Hf3 O8 V1 [P-4m2] was studied in DFT (r2SCAN), where its net magnetic moment μ equals 0.08 μB per atom.
Within PBE+U, Ge1 Li1 Ni1 O4 [Cmcm] is found to have a net magnetic moment μ of 0.32 μB per atom.
N1 O2 Ru1 Sr1 [P4/mmm] was studied in DFT (r2SCAN), where its net magnetic moment μ equals 0.17 μB per atom.
Within DFT (r2SCAN), LiV2O4 [Fd-3m] (started as Imma) is found to have a net magnetic moment μ of 0.43 μB per atom.
Within hybrid DFT (HSE06), BFN (Ba2FeNbO6) [P4/mmm] (+3% (001) biaxial strain) (remark: not the ground state) is found to have a net magnetic moment μ of 0.50 μB per atom.
Ag1 Co3 W2 [R-3m] was studied in revTPSS, where its net magnetic moment μ equals 0.91 μB per atom.
Fe1 Sb1 Ta1 [F-43m] (keeping the VFeSb lattice) was studied in DFT-PBEsol, where its net magnetic moment μ equals 0.00 μB per atom.
Fe2CoPt3Ni2 [Pmm2] (+6.75% shear strain between [001] and [010]) was studied in DFT (LDA), where its net magnetic moment μ equals 1.27 μB per atom.